Ta3TiCr2Pt2 (I4mm, No. 107); MACE-MPA-0 (machine-learned potential); lowest optical phonon frequency at Γ (imaginary shown as negative) -40.05 cm-1
Ba2TlSbO6 (R-3, No. 148); DFT (r2SCAN); lowest optical phonon frequency at Γ (imaginary shown as negative) 36.80 cm-1
sodium hexafluorostannate(IV) (P-31m, No. 162); DFT-PBEsol; lowest optical phonon frequency at Γ (imaginary shown as negative) 63.24 cm-1; mean high-frequency relative permittivity 2.023; isotropically averaged refractive index n(λ → ∞) 1.422; birefringence Δn (ne − no) 0.004
Sc6Ru3Pt2 (Immm, No. 71); PET-OMat-S (machine-learned potential); lowest optical phonon frequency at Γ (imaginary shown as negative) 82.20 cm-1
Cr2TaWN4 (P3m1, No. 156); PET-OMat-S (machine-learned potential); lowest optical phonon frequency at Γ (imaginary shown as negative) 33.93 cm-1
Co3RhNi2 (P3m1, No. 156); MACE-MPA-0 (machine-learned potential); lowest optical phonon frequency at Γ (imaginary shown as negative) 71.86 cm-1
HfSi3S8 (C2/m, No. 12); SevenNet-l3i5 (machine-learned potential); lowest optical phonon frequency at Γ (imaginary shown as negative) -151.4 cm-1
HgSnGePAs (Pm, No. 6); PET-MAD-S 1.6 (machine-learned potential); lowest optical phonon frequency at Γ (imaginary shown as negative) 32.24 cm-1
NiPtPdCu (F-43m, No. 216); PET-OMat-S (machine-learned potential); lowest optical phonon frequency at Γ (imaginary shown as negative) 127.8 cm-1
CuInGa4Se8 (P-42m, No. 111); PET-OMAD-S (machine-learned potential); lowest optical phonon frequency at Γ (imaginary shown as negative) 50.64 cm-1
PbBi2Ta2O9 (I4/mmm, No. 139); DFT-PBEsol; lowest optical phonon frequency at Γ (imaginary shown as negative) -72.93 cm-1; onset of the high-absorption region (α ≥ 10/μm) 3.468 eV; R(589 nm) 22.84 %; index of refraction n for 589 nm light 2.831; 589 nm extinction coefficient 0.000; index of refraction n for 193 nm light 1.921
Ti6Ga2O (Fm-3m, No. 225); SG4; lowest optical phonon frequency at Γ (imaginary shown as negative) 155.3 cm-1